{"compound": "PtTiZn2", "space_group": "P2_1/m", "method": "r2SCAN", "CIELAB lightness": 78, "color coordinate a*": 2, "yellowness (b*)": 10, "chroma (C*_ab)": 10}
{"compound": "Hf3Sc2Zn2", "space_group": "R3m", "method": "r2SCAN", "CIELAB lightness": 80, "color coordinate a*": -1, "yellowness (b*)": 1, "chroma (C*_ab)": 2}
{"compound": "rock-salt LaAs", "space_group": "Fm-3m", "method": "r²SCAN+rVV10", "CIELAB lightness": 63, "color coordinate a*": 3, "yellowness (b*)": 0.00, "chroma (C*_ab)": 3}
{"compound": "La2PdSn4", "space_group": "Amm2", "method": "r2SCAN", "CIELAB lightness": 76, "color coordinate a*": 3, "yellowness (b*)": 5, "chroma (C*_ab)": 6}
{"compound": "AuMn2Zr3", "space_group": "P4/mmm", "method": "r2SCAN", "CIELAB lightness": 79, "color coordinate a*": 1, "yellowness (b*)": 9, "chroma (C*_ab)": 9}
{"compound": "SrCaAg", "space_group": "C2/m", "method": "r2SCAN", "CIELAB lightness": 87, "color coordinate a*": -1, "yellowness (b*)": 20, "chroma (C*_ab)": 20}
{"compound": "Sc2AgAl", "space_group": "Fm-3m", "method": "r2SCAN", "CIELAB lightness": 74, "color coordinate a*": 1, "yellowness (b*)": 4, "chroma (C*_ab)": 4}
{"compound": "InMg3Ni4", "space_group": "P4/mmm", "method": "r2SCAN", "CIELAB lightness": 75, "color coordinate a*": 5, "yellowness (b*)": 10, "chroma (C*_ab)": 11}
{"compound": "MoNb6V", "space_group": "I4/mmm", "method": "r2SCAN", "CIELAB lightness": 80, "color coordinate a*": 1, "yellowness (b*)": 0.00, "chroma (C*_ab)": 1}
{"compound": "Ag5Ba2Ge3", "space_group": "P-4m2", "method": "r2SCAN", "CIELAB lightness": 81, "color coordinate a*": -2, "yellowness (b*)": 4, "chroma (C*_ab)": 5}
{"compound": "Zr2ZnN", "space_group": "R-3m", "method": "r2SCAN", "CIELAB lightness": 80, "color coordinate a*": -4, "yellowness (b*)": 10, "chroma (C*_ab)": 10}
{"compound": "TaV2W2", "space_group": "R-3m", "method": "r2SCAN", "CIELAB lightness": 81, "color coordinate a*": 0.00, "yellowness (b*)": 4, "chroma (C*_ab)": 4}